Task: estimate the r2SCAN+D3(BJ) result for a neutral vacancy on the Te sublattice (site 1 of 3) in trigonal Hf2TiSe3Te3 [P3m1] (36 atoms/cell).
Answer: average outward displacement of the defect's nearest neighbors -0.023 Å and largest displacement of a host atom 0.046 Å

Task: estimate the rVV10 result for Cl at the S position in monoclinic KN2O2SF5 [P21/m] (1-in-4 replacement).
Answer: total magnetization of the cell 1 μ_B and highest spin moment of any atom 0.185 μ_B

Q: What does rVV10 give for Sb at the S position in trigonal TaPt2SSe5 [P3m1] (1-in-4 replacement)?
A: The electronic DOS in a window of about ±0.4 eV centered on the Fermi energy is 0.350 states/eV per atom.

Task: estimate the DFT (PBEsol) result for the (11-20) surface of KCrSeTe [R3m] (3.9 Å film).
Answer: magnetic moment per atom 0.8 μB per atom

Q: What does r2SCAN+SOC give for the (100) face of tetragonal RbCl2 [I4/mmm] (d_slab = 9.0 Å) (remark: doubtful: it includes the strain energy of another functional's geometry)?
A: The surface formation energy is 0.2 J/m^2.

Task: estimate the hybrid DFT (HSE06) result for tetragonal MgTiTa [P4/nmm].
Answer: calculated bandgap energy 0.0 eV

Task: estimate the r2SCAN+SOC result for neutral antisite Ag on the Pt sublattice (6-fold site) in rhombohedral Pt7Ag6 [R-3m] (52-atom host supercell, Ag-rich regime) (remark: doubtful: it includes the strain energy of another functional's geometry).
Answer: E_f 0.5 eV

Task: estimate the optB88-vdW result for Ca substituting for Mg (site 3 of 3) in Mg5In [C2/m] (1 in 45) (remark: doubtful).
Answer: electronic DOS in a window of about ±0.4 eV centered on the Fermi energy 0.373 states/eV per atom

Q: What does hybrid DFT (HSE06) give for a neutral vacancy on the Y sublattice in tetragonal Ca3YPt4 [I4/mmm] (32 atoms per supercell, pure elements as reference) (remark: doubtful: it includes the strain energy of another functional's geometry)?
A: The E_f is 4.5 eV.

Task: estimate the HISS+SOC result for an atomically thin sheet of monoclinic SnPt2O6 [C2/m] (2L).
Answer: electron affinity χ 4.6 eV

Task: estimate the DFT (r2SCAN) result for the (110) face of tetragonal Fe5WSi4 [P4/mmm] (d_slab = 3.8 Å) (remark: doubtful).
Answer: work function φ 4.6 eV

Task: estimate the DFT (r2SCAN) result for a neutral vacancy on the N sublattice in trigonal Th2NAsO [P3m1] (30 atoms per supercell, pure elements as reference).
Answer: E_f 4.0 eV